Calculated properties

A (10-10) film of BaRh2In (about 12 Å thick (on the ordered crystal's own axes), with Co for the outermost Rh) was studied in HSE06, where its density of states N(E) averaged over approximately EF ± 0.2 eV equals 0.439 states/eV per atom, its spin polarisation in the vicinity of the Fermi level equals -6.35 % and its maximum local spin moment equals 2.006 Bohr magnetons.

The (001) facet of SrCa2Ir (space group Cmcm) (film thickness 4.6 Å) was studied in r2SCAN+SOC, where its density of states N(E) averaged over approximately EF ± 0.2 eV equals 0.555 states/eV per atom.